Calculated properties

Task: estimate the r2SCAN+rVV10 result for Al3SbAs2 in P63mc.
Answer: formation energy -0.4 eV per atom